First-principles data

tetragonal OPRuY (P4/nmm), +0.5% biaxial strain in the (001) plane | r2SCAN | DOS within ~0.2 eV of EF: 0.283 states/eV per atom | elastic strain energy: 0.749 meV per atom | average in-plane stress (tensile positive): 1.415 GPa
ScTa2Sn4 (I4/mmm) | rev-vdW-DF2 | DOS within ~0.2 eV of EF: 0.719 states/eV per atom
tetragonal Fe₂O₃Pr₂Se₂ (I4/mmm) | v2-sregTM | DOS within ~0.2 eV of EF: 0.787 states/eV per atom | spin polarisation in the vicinity of the Fermi level: 76.99 % | maximum local spin moment: 3.132 μ_B
V2MoAl (P42/mmc), -1.5% uniaxial strain along [110] | PBEsol | DOS within ~0.2 eV of EF: 1.318 states/eV per atom | elastic strain energy: 0.878 meV per atom | uniaxial stress σ (positive in tension): -2.030 GPa
tetragonal BCaPt₃ (P4mm) | HSE06 | DOS within ~0.2 eV of EF: 0.269 states/eV per atom
cubic GaMnPt₂ (Fm3̄m) | HSE06 | DOS within ~0.2 eV of EF: 0.351 states/eV per atom | spin polarisation in the vicinity of the Fermi level: -15.37 % | maximum local spin moment: 4.246 μ_B
NbTaInC (P-3m1) | r2SCAN | DOS within ~0.2 eV of EF: 0.408 states/eV per atom | modulus of rigidity (Hill average): 107.0 GPa | modulus of elasticity (Hill average): 267.0 GPa | elastic tensor component C11: 310.1 GPa | elastic tensor component C12: 83.52 GPa | elastic tensor component C13: 126.4 GPa
tetragonal Hf₅Te₄ (I4/m), -0.5% biaxial strain in the (001) plane | MS0 | DOS within ~0.2 eV of EF: 0.529 states/eV per atom
tetragonal AlPbY₄Zn₄ (P4/m), -2.4% biaxial strain in the (100) plane, other dimensions held | r2SCAN | DOS within ~0.2 eV of EF: 0.559 states/eV per atom | elastic strain energy: 14.70 meV per atom | average in-plane stress (tensile positive): -4.595 GPa
trigonal Au₂ScSi₂Y (P3m1) | MS-PBEl (remark: doubtful: the average over energy may be far from the value at the Fermi level itself, and can even change the other way) | DOS within ~0.2 eV of EF: 0.470 states/eV per atom
tetragonal CrCu₂NZn (P4/mmm), -4.5% biaxial strain in the (001) plane, other dimensions held | PBEsol | DOS within ~0.2 eV of EF: 0.482 states/eV per atom | spin polarisation in the vicinity of the Fermi level: 31.83 % | maximum local spin moment: 1.066 μ_B | magnetocrystalline anisotropy energy (positive for an easy axis): -0.009 meV per atom | magnetocrystalline anisotropy energy density (positive for an easy axis): -0.135 MJ/m³ | atomic orbital magnetic moment (most magnetic element): -0.009 μ_B
trigonal C₃HfNbW (P3m1) | mBEEF | DOS within ~0.2 eV of EF: 0.333 states/eV per atom